Calculated properties

Q: What does DFT (r2SCAN) give for NaAg3S2 (Fd-3m)?
A: The shortest Ag–S distance is 2.47 Å and the shortest Na–S distance is 2.94 Å.

Q: What does r²SCAN+U give for Zn2GaV3O8 (R-3)?
A: The shortest Zn–O distance is 1.97 Å, the shortest Ga–O distance is 1.99 Å and the shortest V–O distance is 2.00 Å.